Crystal & System & Functional & Result \\
\hline
HCO adsorbed on F-precovered Ru(0001) with 11.8 F atoms per nm² & 1.02 nm² cell & rev-vdW-DF2 & shortest bond from adsorbate C to surface Ru 2.06 Å; shortest bond from adsorbate O to surface Ru 2.09 Å; C-H bond length within the adsorbate 1.11 Å; C-O bond length within the adsorbate 1.23 Å \\
CH$_{2}$OH adsorbate on the Al/Ru-terminated RuAl(110) facet & - & rev-vdW-DF2 & shortest bond from adsorbate C to surface Ru 2.12 Å; shortest bond from adsorbate C to surface Al 2.50 Å; shortest bond from adsorbate H to surface Ru 1.86 Å; shortest bond from adsorbate O to surface Al 2.05 Å; longest C-H bond length within the adsorbate 1.19 Å; C-O bond length within the adsorbate 1.51 Å \\